Hf3Nb3Sn2 (R-3) / r2SCAN / volume: 20 Å³ per atom
ZrNb5Au2 intermetallic (P-4m2) / LDA (remark: doubtful: it includes the strain energy of another functional's geometry) / energy of mixing from Nb3Au and Zr3Au in the Pm-3n structure: 3.915 meV/atom